Computed values

With r²SCAN, we obtain for Al2GeO4(OH)2 (C2/c) a crystal density of 3.81 g/cc, a formation energy ΔEcp relative to the most competing phases of 7 meV atom⁻¹ and a cohesive energy Ec of 5.29 eV atom⁻¹.
With r²SCAN+rVV10, we obtain for RbBiO3 (Pmmm) a crystal density of 7.14 g/cc and a cohesive energy Ec of 3.63 eV atom⁻¹.
With r²SCAN, we obtain for Li5CuO4 (P2/c) (no spin) a crystal density of 3.10 g/cc and a cohesive energy Ec of 4.02 eV atom⁻¹.
With r²SCAN+rVV10, we obtain for VO(OH) (P2_12_12_1) a crystal density of 4.32 g/cc, a formation energy ΔEcp relative to the most competing phases of 6 meV atom⁻¹ and a cohesive energy Ec of 5.35 eV atom⁻¹. As measured, VO(OH) (montroseite, Pnma) has a density of 4 g/cm³.